We ran RPBE + dilute-defect thermodynamics on a Niᵢ center in Ni₅Al₃ (space group Cmmm) (Ni-Ni dumbbell centred on Ni site, approx. ⟨001⟩ orientation, setting with a shorter than b) (remark: not checked against measurements) and found that its effective defect formation energy E_f,eff from the local Arrhenius slope of concentration at 300 °C, stoichiometric compound is 3.46 eV, its apparent defect formation energy at 300 °C, 0.2 at.% excess Al is 3.61 eV and its apparent defect formation energy at 300 °C, 0.2 at.% excess Ni is 3.30 eV.
When a Si_Rh center in Rh₂Si (space group Pnma) (4-fold Wyckoff position with site symmetry .m., lowest-energy such configuration found) is calculated with RPBE + dilute-defect thermodynamics (remark: not checked against measurements), the effective defect formation energy E_f,eff from the local Arrhenius slope of concentration at 300 °C, stoichiometric compound is 2.53 eV, the apparent defect formation energy at 300 °C, 0.2 at.% excess Rh is 3.86 eV and the apparent defect formation energy at 300 °C, 0.2 at.% excess Si is -0.01 eV.
We ran PBEsol + dilute-defect thermodynamics on an Alᵢ center in Al₂Ti (space group Cmmm) (Al-Al dumbbell centred on Al site, approx. ⟨001⟩ orientation, setting with a shorter than b) (remark: not checked against measurements) and found that its effective defect formation energy E_f,eff from the local Arrhenius slope of concentration at 300 °C, stoichiometric compound is 3.96 eV, its apparent defect formation energy at 300 °C, 0.2 at.% excess Al is 3.59 eV and its apparent defect formation energy at 300 °C, 0.2 at.% excess Ti is 4.33 eV.
When a Zr_Al center in Zr₄Al₃ (space group P6/mmm) is calculated with r2SCAN + dilute-defect thermodynamics (remark: not checked against measurements; uses lower magnetic states in which it wasn't relaxed), the effective defect formation energy E_f,eff from the local Arrhenius slope of concentration at 300 °C, stoichiometric compound is 1.59 eV, the apparent defect formation energy at 300 °C, 0.2 at.% excess Al is 3.19 eV and the apparent defect formation energy at 300 °C, 0.2 at.% excess Zr is 0.00 eV.
We ran RPBE + dilute-defect thermodynamics on an Al_La center in Al₂La (space group Fd3̄m) (remark: not checked against measurements) and found that its effective defect formation energy E_f,eff from the local Arrhenius slope of concentration at 300 °C, stoichiometric compound is 1.55 eV, its apparent defect formation energy at 300 °C, 0.2 at.% excess Al is 0.00 eV and its apparent defect formation energy at 300 °C, 0.2 at.% excess La is 3.30 eV.
When a Ru_Al center in RuAl (space group Pm3̄m) is calculated with r2SCAN + dilute-defect thermodynamics (remark: not checked against measurements; uses lower magnetic states in which it wasn't relaxed), the effective defect formation energy E_f,eff from the local Arrhenius slope of concentration at 300 °C, stoichiometric compound is 0.96 eV, the apparent defect formation energy at 300 °C, 0.2 at.% excess Al is 1.92 eV and the apparent defect formation energy at 300 °C, 0.2 at.% excess Ru is 0.00 eV.
We ran PBEsol + dilute-defect thermodynamics on interstitial W in W5Si3 (space group I4/mcm) (in an open site, not as a dumbbell, lowest such form found) (remark: not checked against measurements) and found that its effective defect formation energy E_f,eff from the local Arrhenius slope of concentration at 300 °C, stoichiometric compound is 5.91 eV, its apparent defect formation energy at 300 °C, 0.2 at.% excess Si is 6.47 eV and its apparent defect formation energy at 300 °C, 0.2 at.% excess W is 5.69 eV.
When Nb_Al–Al_i defect pair in Al₃Nb (space group I4/mmm) (minimum-energy arrangement from the configurations searched, D022-type crystal) is calculated with r2SCAN + dilute-defect thermodynamics (remark: not checked against measurements), the effective defect formation energy E_f,eff from the local Arrhenius slope of concentration at 300 °C, stoichiometric compound is 6.41 eV, the apparent defect formation energy at 300 °C, 0.2 at.% excess Al is 8.28 eV and the apparent defect formation energy at 300 °C, 0.2 at.% excess Nb is 5.02 eV.